compound	space group	theory	magnetization M [Bohr magnetons per atom]
V₅Cr₄Pd	P4/mmm, no. 123	DFT (r2SCAN)	0.03
Rh₃Pt₇	C2/m, no. 12	DFT (r2SCAN)	0.56
Ni₁₂AlGe₃	P4/mmm, no. 123	DFT (r2SCAN)	0.10
Rb₂KMnF₆	I4/m, no. 87	r2SCAN+U	0.40